r²SCAN run on LaNiSi2 (space group Cmcm), (110) surface finished: adsorption energy of whole CH4 in r2SCAN = -0.19 eV, energy of CH4's fragments side by side in r2SCAN = 0.07 eV
r²SCAN run on ZrCuSn(101) surface (space group Pnma) finished: adsorption energy of whole CH4 in r2SCAN = -0.27 eV
r²SCAN run on Gd2CuAuPb2 (space group P3m1), (10-12) surface finished: adsorption energy of whole CH4 in r2SCAN = -0.25 eV
r²SCAN run on ThCoP(112) surface (space group I41md) finished: adsorption energy of whole CH4 in r2SCAN = -0.19 eV, energy of CH4's fragments side by side in r2SCAN = -0.57 eV
r²SCAN run on NdNi2Sb2(100) surface (space group P4/nmm) finished: adsorption energy of whole CH4 in r2SCAN = -0.24 eV
r²SCAN run on AcHfN2(10-14) surface (space group R-3m) finished: adsorption energy of whole CH4 in r2SCAN = -0.14 eV, energy of CH4's fragments side by side in r2SCAN = -0.30 eV
r²SCAN run on Ni2RhZn2 (space group Cmmm), (100) surface finished: adsorption energy of whole CH4 in r2SCAN = -0.08 eV
r²SCAN run on Nd2CuAgPb2(10-12) surface (space group P3m1) finished: adsorption energy of whole CH4 in r2SCAN = -0.26 eV
r²SCAN run on ThIrP(112) surface (space group I41md) finished: adsorption energy of whole CH4 in r2SCAN = -0.22 eV, energy of CH4's fragments side by side in r2SCAN = -0.56 eV
r²SCAN run on Ni2Si(11-21) surface (space group P-62m) finished: adsorption energy of whole CH4 in r2SCAN = -0.07 eV
r²SCAN run on TmCuPb(100) surface (space group F-43m) finished: adsorption energy of whole CH4 in r2SCAN = -0.14 eV
r²SCAN run on ZrNiGa(11-21) surface (space group P-62m) finished: adsorption energy of whole CH4 in r2SCAN = -0.24 eV
r²SCAN run on ScCuSn(10-12) surface (space group P63mc) finished: adsorption energy of whole CH4 in r2SCAN = -0.23 eV
r²SCAN run on PtCu3(111) surface (space group Pm-3m) finished: adsorption energy of whole CH4 in r2SCAN = -0.08 eV, energy of CH4's fragments side by side in r2SCAN = 0.28 eV
r²SCAN run on ThCoGe2(131) surface (space group Cmcm) finished: adsorption energy of whole CH4 in r2SCAN = -0.24 eV
r²SCAN run on ThOsGe2(001) surface (space group Immm) finished: adsorption energy of whole CH4 in r2SCAN = -0.15 eV
r²SCAN run on YCuPb(10-12) surface (space group P63mc) finished: adsorption energy of whole CH4 in r2SCAN = -0.24 eV
r²SCAN run on ScNiSi2 (space group Cmcm), (131) surface finished: adsorption energy of whole CH4 in r2SCAN = -0.17 eV, energy of CH4's fragments side by side in r2SCAN = 0.12 eV
r²SCAN run on Sc2Ni2PbBi (space group P-4m2), (001) surface finished: adsorption energy of whole CH4 in r2SCAN = -0.20 eV